Computed values

[PBE] tetragonal MnAl2O4 (manganese aluminum oxide) [I41/amd, tetragonal], Zn substitutional on Al (ZnAl), 1/8 substitution: theoretical largest gap near EF = 2.158 eV, theoretical E_gap (HOMO-LUMO) = 0.000 eV
[HSEsol] triclinic MnAlO3 [P-1, triclinic]: theoretical largest gap near EF = 3.353 eV, theoretical E_gap (HOMO-LUMO) = 3.353 eV, max. atomic spin moment ms = 3.246 Bohr magnetons
[r2SCAN] orthorhombic GaAl4Sb5 [Imm2, orthorhombic], Te substitutional on Sb (TeSb) (next to 4 Al), dopant: Te, 10%: theoretical largest gap near EF = 1.110 eV, theoretical E_gap (HOMO-LUMO) = 0.000 eV; vs measured: Al0.8Ga0.2Sb (alloy, F-43m): band gap 1.49 eV (300 K, cast ingot, p-type 8.6e17 to 2.8e18 cm-3, optical)
[HSE06] zinc-blende boron nitride: theoretical largest gap near EF = 5.779 eV, theoretical E_gap (HOMO-LUMO) = 5.779 eV; vs measured: band gap 6.4 eV (zincblende, 300 K)